In₃Ga₂P₄As in Imm2, orthorhombic | SevenNet-0 (machine-learned potential) | elastic-constant Debye temperature T_D 275.3 K
Ti2Mn2Al3Ga in I4mm | r²SCAN (remark: doubtful) | atomic volume 14.9 Å³/atom
Cu₂Zn₃O₅ in R3m, rhombohedral, at the lattice parameters of Cd₂Zn₃O₅ | r²SCAN | lowest zone-center optical phonon frequency (negative if imaginary) 48.39 cm-1
AuCu₄In in F4̄3m, cubic | GGA-PBEsol | heat of formation -0.03 eV/atom
AuGa5 in P-62m | HSE (remark: doubtful: it relaxed to a cell whose proportions differ from the given one's by over 8%) | calculated bandgap 0.00 eV
Cd₂BeZnS₂Se₂ in Pm, monoclinic | DD-PBE0 | calculated bandgap 2.79 eV
MgP2 in I4122 | GGA-PBEsol | orientationally averaged effective hole mass (harmonic average) 0.304 mₑ | G_Hill 20.80 GPa | Young's modulus (Voigt–Reuss–Hill average) 54.56 GPa | second-order elastic constant C11 55.71 GPa | second-order elastic constant C12 43.35 GPa
Cs2TeCl4I2 in I4/mmm | PET-OMat-S (machine-learned potential) | atomic volume 40.5 Å³/atom
Ti₂SbS in R3m, rhombohedral | OFR2 | DOS within ~0.2 eV of E_F 0.668 states/eV per atom | average band velocity magnitude at E_F 3.734 10⁵ m/s
TiAg in P6̄m2, hexagonal, 1/1 superlattice | PBEsol+DMFT | largest lasting magnetic moment of any d shell in the paramagnetic regime 0.331 μ_B | maximum instantaneous local moment of a d shell 1.726 μ_B | quasiparticle mass enhancement 1.277
InBiOTe in Cmme, orthorhombic, at 1.5 gigapascals | DFT-LDA | calculated bandgap 0.00 eV
W₃Rh in Fm3̄m, cubic | HISS | atomic volume 15.3 Å³/atom
Ba2N in P4/nmm, on the lattice of Ba2O | vdW-DF2 | DOS within ~0.2 eV of E_F 0.695 states/eV per atom
MgCd₂O₃ in P3̄m1, trigonal, (0001) biaxial strain, ε = -1.5% | r²SCAN | ΔE vs. the undeformed cell 4.640 meV/atom | mean biaxial stress (tension positive) -4.033 GPa
ZnCdSi₂P₃As in P1, triclinic | vdW-DF3-opt2 | heat of formation -0.22 eV/atom
Mg₆TeS₅ in P31m, trigonal | GGA-PBEsol | bulk modulus K 53 GPa